Calculations on TiCoSi (space group Pnma) (+2% uniaxial strain along [100], other dimensions held) with vdW-DF3-opt2 yield an electronic density of states near the Fermi level (within about 0.4 eV) of 0.763 states/eV per atom.
Calculations on Au9InSn2 (space group P-6m2) with r²SCAN yield an electronic density of states near the Fermi level (within about 0.4 eV) of 0.300 states/eV per atom.
With rVV10, we obtain for CrPd8 (space group I4/mmm) (spins alternating (110) planes) an electronic density of states near the Fermi level (within about 0.4 eV) of 1.327 states/eV per atom and a largest atomic spin magnetic moment of 2.472 μ_B.
With LDA, we obtain for ZrGe$_5$P$_8$ (space group I$\bar{4}$) an electronic density of states near the Fermi level (within about 0.4 eV) of 0.296 states/eV per atom.
With r2SCAN+SOC, we obtain for Ti3Au3Zn3Al2Ga (space group P-1) (P-1 order with 67% unlike pairs) an electronic density of states near the Fermi level (within about 0.4 eV) of 0.549 states/eV per atom.
Calculations on Ge5Si5C2 (space group Cm) (+2.4% uniaxial strain along [010]) with GFN1-xTB (tight binding) yield an electronic density of states near the Fermi level (within about 0.4 eV) of 0.151 states/eV per atom.
With HISS, we obtain for Ni8B3C (space group P422) (+1.2% biaxial strain in the (110) plane) an electronic density of states near the Fermi level (within about 0.4 eV) of 0.324 states/eV per atom, an E$_{strained}$ − E$_{unstrained}$ of 3.228 meV atom⁻¹ and an avg. in-plane stress (+ = tension) of 5.094 GPa.
With PBEsol, we obtain for C2 Mn2 Y1 (space group I4/mmm, no. 139) (no spin) an electronic density of states near the Fermi level (within about 0.4 eV) of 0.894 states/eV per atom and an energy referenced to the solution from a ferromagnetic initial guess of 10.06 meV per Mn atom.
Calculations on Ta$_2$VSnSe$_8$ (tantalum vanadium tin selenide) (space group P3m1) (under uniaxial strain of -3% in the [11$\bar{2}$0] direction, other dimensions fixed) with optB88-vdW yield an electronic density of states near the Fermi level (within about 0.4 eV) of 0.484 states/eV per atom, a spin polarization P close to the Fermi level of 30.61 % and a largest atomic spin magnetic moment of 1.361 μ_B.
Calculations on In5GaN3As3 (space group P3m1) (at 20 GPa) with r²SCAN yield an electronic density of states near the Fermi level (within about 0.4 eV) of 0.237 states/eV per atom.
Calculations on hexagonal CaNi₃CuB (space group P6/mmm) with r2SCAN+SOC yield an electronic density of states near the Fermi level (within about 0.4 eV) of 0.355 states/eV per atom.
Calculations on the Ba-Sr-Mg-Ag compound BaSrMg$_5$Ag$_5$ (space group Pmmm) with PBEsol yield an electronic density of states near the Fermi level (within about 0.4 eV) of 0.513 states/eV per atom.
With HSE06, we obtain for HfZr3Co4Pt4In4 (space group P-43m) (spins tetrahedral) an electronic density of states near the Fermi level (within about 0.4 eV) of 0.170 states/eV per atom and a largest atomic spin magnetic moment of 1.901 μ_B.
With HSE06, we obtain for BaSrCa$_2$Zn$_4$Ge$_4$ (space group C2/m) an electronic density of states near the Fermi level (within about 0.4 eV) of 0.129 states/eV per atom.
Calculations on Sb$_4$MnSe$_8$ (space group R$\bar{3}$m) (+2.4% biaxial strain parallel to (0001), zero out-of-plane strain) with PBEsol yield an electronic density of states near the Fermi level (within about 0.4 eV) of 0.423 states/eV per atom, a spin polarization P close to the Fermi level of 14.63 %, a largest atomic spin magnetic moment of 3.806 μ_B, an E$_{strained}$ − E$_{unstrained}$ of 9.353 meV atom⁻¹ and an avg. in-plane stress (+ = tension) of 2.385 GPa.
With HISS, we obtain for the Ni-Ag-Cu-Bi compound Ni$_5$AgCu$_4$Bi$_2$ (space group Cm) an electronic density of states near the Fermi level (within about 0.4 eV) of 0.316 states/eV per atom.
Calculations on CoZr4N5 (space group I4/m) (spins alternating (001) planes) with r2SCAN+rVV10 yield an electronic density of states near the Fermi level (within about 0.4 eV) of 0.280 states/eV per atom and a largest atomic spin magnetic moment of 2.078 μ_B.
With HSE06, we obtain for Ruddlesden–Popper Sr$_3$Ru$_2$O$_7$ (space group I4/mmm) (+1% isotropic strain within the (110) plane) an electronic density of states near the Fermi level (within about 0.4 eV) of 0.191 states/eV per atom, a spin polarization P close to the Fermi level of -95.92 % and a largest atomic spin magnetic moment of 1.263 μ_B.
Calculations on Mn$_2$IrCo$_2$AuAl$_2$ (space group Imma) with r²SCAN yield an electronic density of states near the Fermi level (within about 0.4 eV) of 0.292 states/eV per atom, a spin polarization P close to the Fermi level of 50.60 % and a largest atomic spin magnetic moment of 3.616 μ_B.
Calculations on Ca4Au2O (space group P21/m) with r²SCAN yield an electronic density of states near the Fermi level (within about 0.4 eV) of 0.422 states/eV per atom.
Calculations on SnSi$_6$C$_2$Ge$_5$ (space group R3m) (pressurized to 4.5 GPa) with PBEsol yield an electronic density of states near the Fermi level (within about 0.4 eV) of 0.097 states/eV per atom.
With SOGGA, we obtain for the W-Mn-Pt-Ni compound W$_2$MnPtNi$_2$ (space group P4mm) (-1.6% isotropic strain within the (100) plane) an electronic density of states near the Fermi level (within about 0.4 eV) of 0.906 states/eV per atom and a largest atomic spin magnetic moment of 2.547 μ_B.
Calculations on Sc$_2$MnAgC (scandium manganese silver carbide) (space group P4/mmm) with PBEsol yield an electronic density of states near the Fermi level (within about 0.4 eV) of 0.731 states/eV per atom and a largest atomic spin magnetic moment of 2.217 μ_B.
Calculations on the Ti-Co-Al compound TiCo$_6$Al$_5$ (space group Cmmm) with HSEsol yield an electronic density of states near the Fermi level (within about 0.4 eV) of 0.377 states/eV per atom.
With HSE06, we obtain for Mo$_{10}$B$_4$AsP (space group I422) (uniaxially strained by -2% along [100]) an electronic density of states near the Fermi level (within about 0.4 eV) of 0.499 states/eV per atom, an E$_{strained}$ − E$_{unstrained}$ of 5.481 meV atom⁻¹ and an axial stress under uniaxial loading (tensile positive) of -7.471 GPa.
With PBEsol, we obtain for MnPd$_5$As (manganese palladium arsenide) (space group P4/mmm) (UUD spin structure) an electronic density of states near the Fermi level (within about 0.4 eV) of 0.422 states/eV per atom, a spin polarization P close to the Fermi level of 11.18 % and a largest atomic spin magnetic moment of 3.997 μ_B.
With HSE06, we obtain for FeCoRuGe (iron cobalt ruthenium germanide) (space group R3m) an electronic density of states near the Fermi level (within about 0.4 eV) of 0.164 states/eV per atom, a spin polarization P close to the Fermi level of 94.23 % and a largest atomic spin magnetic moment of 3.362 μ_B.
Calculations on UPt$_4$B (uranium platinum boride) (space group P6/mmm) (+1% isotropic strain within the (11$\bar{2}$0) plane) with HSE06 (remark: doubtful: the cells may be in different spin or electronic states, so their differences needn't come from the stated change) yield an electronic density of states near the Fermi level (within about 0.4 eV) of 0.333 states/eV per atom, a spin polarization P close to the Fermi level of 15.50 %, a largest atomic spin magnetic moment of 2.099 μ_B and an E$_{strained}$ − E$_{unstrained}$ of -3.237 meV atom⁻¹.
With PBEsol, we obtain for Zr$_2$NiSi (zirconium nickel silicide) (space group P$\bar{1}$) an electronic density of states near the Fermi level (within about 0.4 eV) of 0.885 states/eV per atom and an E − E(Pmma ordering) of -26.01 meV atom⁻¹.
Calculations on SnGe$_5$ (tin germanide) (space group P2$_1$/m) (+1% isotropic strain within the (001) plane) with PBEsol yield an electronic density of states near the Fermi level (within about 0.4 eV) of 0.074 states/eV per atom, an E$_{strained}$ − E$_{unstrained}$ of 1.903 meV atom⁻¹ and an avg. in-plane stress (+ = tension) of 1.348 GPa.
Calculations on cubic FeZrF$_6$ with PBEsol yield an electronic density of states near the Fermi level (within about 0.4 eV) of 0.500 states/eV per atom, a spin polarization P close to the Fermi level of -100 % and a largest atomic spin magnetic moment of 3.445 μ_B.
Calculations on Sc$_3$WN$_4$ (scandium tungsten nitride) (space group P2/c) with vdW-DF3-opt1 yield an electronic density of states near the Fermi level (within about 0.4 eV) of 0.188 states/eV per atom.